Computed values

We ran PBEsol on the strontium platinum tin arsenide SrPt$_{2}$SnAs [P2$_{1}$/m, #11] and found that its N(E) within ~0.2 eV of E$_{F}$ is 0.459 states/eV per atom. When the (110) surface plane of iridium nickel oxide IrNiO$_{4}$ [I4$_{1}$md, #109] (4.4 Å film) is calculated with PBEsol, the N(E) within ~0.2 eV of E$_{F}$ is 0.565 states/eV per atom and the spin polarization near E$_{F}$ is -10.16 %. When a (001)-oriented slab of Pd-Al compound Pd$_{8}$Al (about 8 Å thick, with Si for the outermost Al) is calculated with r2SCAN, the N(E) within ~0.2 eV of E$_{F}$ is 1.137 states/eV per atom. We ran HSE06 on the (010) surface plane of iridium nickel germanide IrNiGe$_{2}$ [Pmc2$_{1}$, #26] (11.9 Å film) and found that its N(E) within ~0.2 eV of E$_{F}$ is 0.227 states/eV per atom. We ran r2SCAN on the (001) surface plane of calcium nickel silicide CaNi$_{4}$Si$_{2}$ [P4$_{2}$/mnm, #136] (9.0 Å film) and found that its N(E) within ~0.2 eV of E$_{F}$ is 0.672 states/eV per atom. When the (110) surface plane of Ta-Mn-Co compound TaMnCo$_{2}$ [Fm-3m, #225] (6.2 Å film) is calculated with r2SCAN+rVV10, the N(E) within ~0.2 eV of E$_{F}$ is 0.736 states/eV per atom, the spin polarization near E$_{F}$ is -29.57 % and the largest atomic spin magnetic moment is 3.883 μB. We ran HSE06 on the (110) surface of CsCl-type LaAg [Pm-3m] (15.9 Å film) and found that its N(E) within ~0.2 eV of E$_{F}$ is 0.805 states/eV per atom. When the (110) surface plane of Ti-Ni-Cu compound TiNi$_{2}$Cu [P4/mmm, #123] (10.7 Å film) is calculated with HSE06, the N(E) within ~0.2 eV of E$_{F}$ is 0.317 states/eV per atom.